{"formula": "Sc2AsSe", "sg": "P63/mmc", "xc": "PBEsol", "remark": "without LO-TO splitting", "top optical phonon [cm-1]": 285}